DFT results

Meep, on r2SCAN run on Heusler Cu2TiIn [Fm-3m, No. 225], gap: HSE06 finished: two-pitch best-focus delta of the mask = 12.1 nm, contrast of the reticle's dense line/space pattern = 91.7 %
Meep, on r2SCAN+rVV10 run on zinc blende GaBi, gap: HSE06 finished: two-pitch best-focus delta of the mask = 16.3 nm, contrast of the reticle's dense line/space pattern = 92.5 %
Meep, on r2SCAN run on Y4Si3 [I-43d, No. 220], gap: HSE06 finished: two-pitch best-focus delta of the mask = 7.2 nm, contrast of the reticle's dense line/space pattern = 94.2 %
Meep, on r2SCAN run on L21 Co2NbGa, gap: HSE06 finished: two-pitch best-focus delta of the mask = 8.6 nm, contrast of the reticle's dense line/space pattern = 93.8 %
Meep, on r2SCAN run on Hf3CuSi3 [C2/m], gap: HSE06 finished: two-pitch best-focus delta of the mask = 6.2 nm, contrast of the reticle's dense line/space pattern = 94.8 %
Meep, on PBEsol run on Y5Se7 [C2/m, No. 12], gap: HSE06 finished: two-pitch best-focus delta of the mask = 6.2 nm, contrast of the reticle's dense line/space pattern = 94.8 %
an index that was given by hand run on PrZrIr [P4/nmm, No. 129], gap: HSE06 (remark: with an index that was given by hand) finished: two-pitch best-focus delta of the mask = 14.2 nm, thickness giving an optical density (OD) of 3 at a wavelength of 193 nm = 69 nm, contrast of the reticle's dense line/space pattern = 93.8 %, 193 nm refractive index (RI) of the film = 0.95, film extinction coefficient at 193 nm = 1.65
Meep, on r2SCAN run on Nd2Rh3Pb5 [Cmc2_1, No. 36], gap: HSE06 finished: two-pitch best-focus delta of the mask = 12.3 nm, contrast of the reticle's dense line/space pattern = 92.3 %
Meep, on r2SCAN run on NiGa2Se4 [P-3m1], gap: own finished: two-pitch best-focus delta of the mask = 5.8 nm, contrast of the reticle's dense line/space pattern = 97.2 %
Meep, on r2SCAN run on Zr3Sn4Sb2 [C2, No. 5], gap: HSE06 finished: two-pitch best-focus delta of the mask = 13.1 nm, contrast of the reticle's dense line/space pattern = 90.9 %
an index that was given by hand run on GdCo2 [Fd-3m, No. 227], gap: HSE06 (remark: with an index that was given by hand) finished: two-pitch best-focus delta of the mask = 11.1 nm, thickness giving an optical density (OD) of 3 at a wavelength of 193 nm = 65 nm, contrast of the reticle's dense line/space pattern = 94.5 %, 193 nm refractive index (RI) of the film = 1.20, film extinction coefficient at 193 nm = 1.70
an index that was given by hand run on V2GaC MAX phase, gap: HSE06 (remark: with an index that was given by hand) finished: two-pitch best-focus delta of the mask = 5.7 nm, thickness giving an optical density (OD) of 3 at a wavelength of 193 nm = 66 nm, contrast of the reticle's dense line/space pattern = 98.4 %, 193 nm refractive index (RI) of the film = 2.00, film extinction coefficient at 193 nm = 1.59
Meep, on r2SCAN with the gap of HSE06 run on Sr2Bi3Nb3O14 [P-1], gap: HSE06 finished: two-pitch best-focus delta of the mask = 14.1 nm, contrast of the reticle's dense line/space pattern = 99.9 %
an index that was given by hand run on Ti2WSi2 [P4/mbm, No. 127], gap: HSE06 (remark: with an index that was given by hand) finished: two-pitch best-focus delta of the mask = 11.9 nm, thickness giving an optical density (OD) of 3 at a wavelength of 193 nm = 45 nm, contrast of the reticle's dense line/space pattern = 91.5 %, 193 nm refractive index (RI) of the film = 1.19, film extinction coefficient at 193 nm = 2.47
an index that was given by hand run on Tm3MgIr4 [R-3m, No. 166], gap: HSE06 (remark: with an index that was given by hand) finished: two-pitch best-focus delta of the mask = 5.6 nm, thickness giving an optical density (OD) of 3 at a wavelength of 193 nm = 55 nm, contrast of the reticle's dense line/space pattern = 96.2 %, 193 nm refractive index (RI) of the film = 1.94, film extinction coefficient at 193 nm = 1.94
an index that was given by hand run on Hf4Al3 [P6/mmm], gap: HSE06 (remark: with an index that was given by hand) finished: two-pitch best-focus delta of the mask = 12.0 nm, thickness giving an optical density (OD) of 3 at a wavelength of 193 nm = 52 nm, contrast of the reticle's dense line/space pattern = 92.7 %, 193 nm refractive index (RI) of the film = 1.16, film extinction coefficient at 193 nm = 2.15
an index that was given by hand run on La2Ni3Ga [P6_3/mmc, No. 194], gap: HSE06 (remark: with an index that was given by hand) finished: two-pitch best-focus delta of the mask = 12.1 nm, thickness giving an optical density (OD) of 3 at a wavelength of 193 nm = 80 nm, contrast of the reticle's dense line/space pattern = 95.3 %, 193 nm refractive index (RI) of the film = 1.10, film extinction coefficient at 193 nm = 1.40
an index that was given by hand run on WRe3 [P-6m2, No. 187], gap: HSE06 (remark: with an index that was given by hand) finished: two-pitch best-focus delta of the mask = 14.6 nm, thickness giving an optical density (OD) of 3 at a wavelength of 193 nm = 35 nm, contrast of the reticle's dense line/space pattern = 91.0 %, 193 nm refractive index (RI) of the film = 0.82, film extinction coefficient at 193 nm = 3.14
Meep, on r2SCAN run on Ca2Rh3Bi5 [Cmc2_1, No. 36], gap: HSE06 finished: two-pitch best-focus delta of the mask = 11.1 nm, contrast of the reticle's dense line/space pattern = 93.0 %
Meep, on r2SCAN run on V2FeB2 [P4/mbm, No. 127], gap: HSE06 finished: two-pitch best-focus delta of the mask = 8.1 nm, contrast of the reticle's dense line/space pattern = 94.1 %
an index that was given by hand run on LuIrSn [P-62m, No. 189], gap: HSE06 (remark: with an index that was given by hand) finished: two-pitch best-focus delta of the mask = 7.5 nm, thickness giving an optical density (OD) of 3 at a wavelength of 193 nm = 64 nm, contrast of the reticle's dense line/space pattern = 95.8 %, 193 nm refractive index (RI) of the film = 1.55, film extinction coefficient at 193 nm = 1.70